Calculated properties

interstitial Pt inside the layer in free-standing monolayer 2H-MoTe2 | HSE06 hybrid DFT (remark: such sites, shapes and spins missed their lab check) | nearest-neighbour Pt–Te distance in charge state +2 2.57 Å | net atomic charge of Pt from Bader analysis, charge state +2 -0.69 e | total spin magnetisation (q = +1) 1 Bohr magnetons | nearest-neighbour Pt–Te distance in charge state +1 2.56 Å | net atomic charge of Pt from Bader analysis, charge state +1 -0.71 e | nearest-neighbour Pt–Te distance in charge state 0 2.56 Å